DFT results

| Formula | Theory | Result |
|---|---|---|
| surface dissociation step CH$_{3}$NC(CH$_{3}$)NCH$_{2}$* + * → CH$_{3}$NC(CH$_{3}$)NCH* + H* on Al/Co-terminated CoAl(110) | rev-vdW-DF2 | r(C···H) of the scissile bond in the transition structure 1.55 angstrom; abs(ν$_{imag}$) at the TS, rigid slab 700 cm⁻¹; net adsorbate charge at the transition state from Bader analysis -1.26 e; ZPE(TS) − ZPE(reactant state) -0.14 eV |
| reaction of adsorbed cyclo[C(CCH$_{3}$)CHCH(O)CHCH] with adsorbed O to adsorbed cyclo[C(CCH$_{2}$)CHCH(O)CHCH] and OH on Ru(10$\bar{1}$1) | rev-vdW-DF2 | r(C···H) of the scissile bond in the transition structure 1.43 angstrom; d(H–O) at the transition state for the incipient bond 1.36 angstrom; abs(ν$_{imag}$) at the TS, rigid slab 1454 cm⁻¹; net adsorbate charge at the transition state from Bader analysis -1.85 e; ZPE(TS) − ZPE(reactant state) -0.12 eV |
| the reaction CH3C(CH)O* → CH3C(C)O* + H* on Si-terminated MnP-type RhSi(011) (axes b < a < c) | rev-vdW-DF2 | r(C···H) of the scissile bond in the transition structure 1.64 angstrom; abs(ν$_{imag}$) at the TS, rigid slab 768 cm⁻¹; net adsorbate charge at the transition state from Bader analysis -1.54 e; ZPE(TS) − ZPE(reactant state) -0.16 eV |
| the reaction CH2CHC* → CHCHC* + H* on Rh(111) | rev-vdW-DF2 | r(C···H) of the scissile bond in the transition structure 1.58 angstrom; abs(ν$_{imag}$) at the TS, rigid slab 791 cm⁻¹; net adsorbate charge at the transition state from Bader analysis -0.41 e; ZPE(TS) − ZPE(reactant state) -0.14 eV |
| the reaction cyclo[C(CHCH2)CHCHCHCH]* + O* → cyclo[C(CHCH)CHCHCHCH]* + OH* on Co(0001) | rev-vdW-DF2 | r(C···H) of the scissile bond in the transition structure 1.46 angstrom; d(H–O) at the transition state for the incipient bond 1.25 angstrom; abs(ν$_{imag}$) at the TS, rigid slab 1501 cm⁻¹; net adsorbate charge at the transition state from Bader analysis -1.58 e; ZPE(TS) − ZPE(reactant state) -0.15 eV |
| CH$_{3}$N(a) → CH$_{2}$N(a) + H(a) on the Cu(111) facet | rev-vdW-DF2 | r(C···H) of the scissile bond in the transition structure 1.56 angstrom; abs(ν$_{imag}$) at the TS, rigid slab 1048 cm⁻¹; net adsorbate charge at the transition state from Bader analysis -0.71 e; ZPE(TS) − ZPE(reactant state) -0.17 eV |
| H loss from cyclo[CH(O)CHCHCHCH]* to the surface, giving cyclo[CCHCH(O)CHCH]* + H*, on Ir(211) | rev-vdW-DF2 | r(C···H) of the scissile bond in the transition structure 1.59 angstrom; abs(ν$_{imag}$) at the TS, rigid slab 889 cm⁻¹; net adsorbate charge at the transition state from Bader analysis -0.68 e; ZPE(TS) − ZPE(reactant state) -0.19 eV |
| reaction Ti(N(CH3)2)3(Cp)* → Ti(cyclo[CCHCHCHCH])(N(CH3)2)3* + H* on Si-terminated C49-TiSi2(021) (axes a < c < b) | rev-vdW-DF2 | r(C···H) of the scissile bond in the transition structure 1.43 angstrom; abs(ν$_{imag}$) at the TS, rigid slab 827 cm⁻¹; net adsorbate charge at the transition state from Bader analysis -1.26 e; ZPE(TS) − ZPE(reactant state) -0.18 eV |